Simulation summary

Ni2Si (dinickel silicide) in Pnma, Br bound to the Si vacancy / r2SCAN (remark: not checked against measurements; the whole cell distorts with the interstitial, so it may depend much on the cell's size; the small cell strains the interstitial, raising its energy) / log10 of the vacancies per host atom needed to trap half of the Br (100 °C) -69.5 / log10 of the vacancies per host atom needed to trap half of the Br (400 °C) -38.6 / log10 of the vacancies per host atom needed to trap half of the Br (800 °C) -24.2
ZrN in Fm-3m, Br trapped at a vacancy of N / PBEsol on rescaled r2SCAN geometries (remark: not checked against measurements; the small cell strains the interstitial, raising its energy) / log10 of the vacancies per host atom needed to trap half of the Br (100 °C) -82.3 / log10 of the vacancies per host atom needed to trap half of the Br (400 °C) -45.4 / log10 of the vacancies per host atom needed to trap half of the Br (800 °C) -28.3